Computed values

Calculations on OsFeNi₂B₄ (space group Pm, no. 6) with PET-OMat-S (machine-learned potential) (remark: doubtful: the cell and its end members may not have kept one structure) yield an energy of mixing from OsFe3B4 and OsNi3B4 in the Pm structure of 6.300 meV/atom.